{"formula": "pristine Cu2O(111)", "case": "ordered monolayer of the carboxylic acid C12H24O2 (R-COOH → RCOO* + H*, R = undecyl, H* on a surface anion)", "xc": "rev-vdW-DF2", "remark": "this kind of calculation missed its lab check; a non-stoichiometric surface may be more stable; at one density or more, not every molecule is bonded to the surface; at one density or more, protons moved, so the layer isn't quite the equation's product; at one density or more, includes a rearrangement of the surface", "packing density with the lowest energy per molecule (out of 3.23 and 4.84) [molecules/nm²]": 3.23}
{"formula": "hydroxyl-covered (0001) plane of α-phase Al2O3 with 15.3 × 10¹⁴ bridging OH groups per cm²", "case": "ordered monolayer of the silanetriol C4H12O3Si (O-H* + R-Si(OH)3 → O-Si(OH)2R* + H2O, R = butyl)", "xc": "rev-vdW-DF2", "remark": "this kind of calculation missed its lab check; the silanes aren't cross-linked", "packing density with the lowest energy per molecule (out of 3.41 and 5.11) [molecules/nm²]": 3.41}
{"formula": "bare monoclinic HfO2(-111)", "case": "ordered monolayer of the thiol C8H18S (R-SH → RS* + H*, R = octyl, H* on a surface anion)", "xc": "r2SCAN+rVV10 on rev-vdW-DF2 geometries", "remark": "this kind of calculation missed its lab check; at one density or more, protons moved, so the layer isn't quite the equation's product", "packing density with the lowest energy per molecule (out of 2.29 and 4.58) [molecules/nm²]": 2.29}
{"formula": "bare Mo(110) substrate", "case": "ordered monolayer of the phosphonic acid C12H11O3P (R-PO(OH)2 → RPO3H* + ½ H2, R = biphenyl-4-yl)", "xc": "r2SCAN+rVV10 on rev-vdW-DF2 geometries", "remark": "this kind of calculation missed its lab check", "packing density with the lowest energy per molecule (out of 3.58, 4.09 and 4.77) [molecules/nm²]": 4.77}
{"formula": "bare Cu(111) substrate", "case": "ordered monolayer of the phosphonic acid C8H19O3P (R-PO(OH)2 → RPO3* + H2, R = octyl)", "xc": "rev-vdW-DF2", "remark": "this kind of calculation missed its lab check; at one density or more, includes a rearrangement of the surface", "packing density with the lowest energy per molecule (out of 3.64, 4.55 and 5.21) [molecules/nm²]": 4.55}
{"formula": "bare W(110) substrate", "case": "ordered monolayer of the alkyne C12H5F17 (R-C≡CH → RCC* + ½ H2, R = 1H,1H,2H,2H-perfluorodecyl)", "xc": "BEEF-vdW on rev-vdW-DF2 geometries", "remark": "this kind of calculation missed its lab check", "packing density with the lowest energy per molecule (out of 2.36, 2.83 and 3.54) [molecules/nm²]": 3.54}
{"formula": "clean anatase TiO2(101) surface", "case": "ordered monolayer of the carboxylic acid C19H38O2 (R-COOH → RCOO* + H*, R = octadecyl, H* on a surface anion)", "xc": "r2SCAN+rVV10 on rev-vdW-DF2 geometries", "remark": "this kind of calculation missed its lab check", "packing density with the lowest energy per molecule (out of 2.58, 3.45 and 5.17) [molecules/nm²]": 3.45}
{"formula": "H-passivated Si(111) surface with one H per top-layer Si", "case": "ordered monolayer of the alkyne C10H18 (Si-H* + R-C≡CH → Si-CH=CHR*, R = octyl)", "xc": "r2SCAN+rVV10 on rev-vdW-DF2 geometries", "remark": "this kind of calculation missed its lab check", "packing density with the lowest energy per molecule (out of 3.13, 3.91 and 5.21) [molecules/nm²]": 3.91}
{"formula": "bare Au(111) substrate", "case": "ordered monolayer of the thiol C11H25NS (R-SH → RS* + ½ H2, R = 11-aminoundecyl)", "xc": "rev-vdW-DF2", "remark": "this kind of calculation missed its lab check; without the metal adatoms that real thiolates bind; without the herringbone reconstruction", "packing density with the lowest energy per molecule (out of 3.92, 4.58 and 5.49) [molecules/nm²]": 4.58}
{"formula": "bare Ru(0001)", "case": "ordered monolayer of the carboxylic acid C3H6O2 (R-COOH → RCOO* + ½ H2, R = ethyl)", "xc": "rev-vdW-DF2", "remark": "this kind of calculation missed its lab check", "packing density with the lowest energy per molecule (out of 3.97, 4.54 and 5.29) [molecules/nm²]": 4.54}
{"formula": "bare Ta(110) substrate", "case": "ordered monolayer of the phosphonic acid C12H27O3P (R-PO(OH)2 → RPO3H* + ½ H2, R = dodecyl)", "xc": "optB88-vdW on rev-vdW-DF2 geometries", "remark": "this kind of calculation missed its lab check", "packing density with the lowest energy per molecule (out of 3.72, 4.35 and 5.21) [molecules/nm²]": 4.35}
{"formula": "bare monoclinic WO3(001) substrate", "case": "ordered monolayer of the carboxylic acid C3H6O2 (R-COOH → RCOO* + H*, R = ethyl, H* on a surface anion)", "xc": "rev-vdW-DF2", "remark": "this kind of calculation missed its lab check; at one density or more, protons moved, so the layer isn't quite the equation's product", "packing density with the lowest energy per molecule (out of 1.84 and 3.69) [molecules/nm²]": 3.69}
{"formula": "pristine TiN(100)", "case": "ordered monolayer of the phosphonic acid C4H11O3P (R-PO(OH)2 → RPO3H* + ½ H2, R = butyl)", "xc": "rev-vdW-DF2", "remark": "this kind of calculation missed its lab check", "packing density with the lowest energy per molecule (out of 3.2, 3.74 and 4.48) [molecules/nm²]": 3.20}
{"formula": "bare monoclinic ZrO2(-111) substrate", "case": "ordered monolayer of the carboxylic acid C3H6O2 (R-COOH → RCOO* + H*, R = ethyl, H* on a surface anion)", "xc": "BEEF-vdW on rev-vdW-DF2 geometries", "remark": "this kind of calculation missed its lab check", "packing density with the lowest energy per molecule (out of 2.25 and 4.51) [molecules/nm²]": 2.25}